Simulation summary

With r2SCAN+D3(BJ), we obtain for InAl2Se3 [C2/m] a formation energy per atom of -0.7 eV per atom. Calculations on GaY2La [P4/mmm] with PET-MAD-S 1.6 (machine-learned potential) yield a formation energy per atom of -0.4 eV per atom. With r2SCAN+SOC, we obtain for SnHgSe [P3m1] a formation energy per atom of -0.2 eV per atom. With PET-OMat-S (machine-learned potential), we obtain for In2Zn2FePdTi2 [P-4m2] a formation energy per atom of -0.2 eV per atom.